{"formula": "4H-silicon carbide", "case": "Ir interstitial, 4H polytype, charge -1", "xc": "r2SCAN", "remark": "such values missed their lab check; the frozen core may make Si's shifts 10 to 20% too large", "initial-state Si 2p BE shift vs. the perfect crystal (avg. of 2 atoms, 4.0 Å from defect center) [eV]": -0.51}